Simulation summary

- the reaction Ru(acac)2(CO)2* → Ru(acac)2(CO)* + CO* on Ru(0001) precovered with 7.5 O per nm², 1.59 nm² cell, acac: acetylacetonate: rev-vdW-DF2 Ru-C bond length in the transition state (breaking bond) 2.74 Å, ν‡ (magnitude of the imaginary frequency, fixed slab) 105 cm⁻¹, transition-state net Bader charge of the adsorbate -0.66 e, ZPVE correction to the forward barrier height -0.01 eV